Simulation summary

TiSiC2 (space group P-4m2) (+1% uniaxial deformation along [001]) was studied in DFT-PBEsol (remark: without LO-TO splitting), where its highest-frequency Γ mode without LO–TO splitting equals 810 cm⁻¹.

ordered Sr0.25Ca0.75Ge (space group Cm) (+2% uniaxial deformation along [100]) was studied in DFT-HSE06, where its density of states within about 0.2 eV of the Fermi energy equals 0.294 states/eV per atom, its strain energy equals 2.270 meV atom⁻¹ and its longitudinal stress in uniaxial tension (+) or compression (−) equals 1.522 GPa.

Within DFT-PBEsol, Al3Cu2 (space group I4/mmm) (external pressure of 4 GPa) is found to have a theoretical band gap of 0.0 eV.

CuAl2Se3I (space group Cm) was studied in SevenNet-0 (machine-learned potential), where its heat of formation equals -0.7 eV per atom.